Q: What does DFT-r2SCAN give for a free-standing 1.19 nm thick (111) film of Ag (Fm-3m) (5 atomic layers, with 6.9 Cl atoms/nm² adsorbed in an ordered layer on the top face) (remark: not checked against measurements; the adsorbed atoms are so close that they probably repel and overlap)?
A: The E$_{ads}$ per Cl atom (vs. ½ Cl$_{2}$, negative = exothermic, ZPE excluded) is -1.24 eV.